Task: estimate the r²SCAN result for Fe6GaAl5 (space group #65).
Answer: closest Fe–Fe contact distance 2.61 Å, distance between the nearest gallium and aluminum atoms 2.61 Å and closest Al–Al contact distance 2.62 Å

Task: estimate the r²SCAN result for Co6Ge2C (space group #123).
Answer: distance between the nearest cobalt and carbon atoms 1.85 Å, closest Co–Co contact distance 2.53 Å and distance between the nearest cobalt and germanium atoms 2.55 Å

Q: What does r²SCAN+rVV10 give for GePO3F (space group #14)?
A: The electric field gradient Vzz at F is 17.0 ×10²¹ V/m² and the asymmetry parameter η of the F EFG tensor is 0.01.

Q: What does r²SCAN give for RbS2AtO8 (space group #12)?
A: The average Bader charge of Rb is 0.92 e, the average Bader charge of S is 4.01 e, the average Bader charge of At is 1.86 e and the average Bader charge of O is -1.35 e.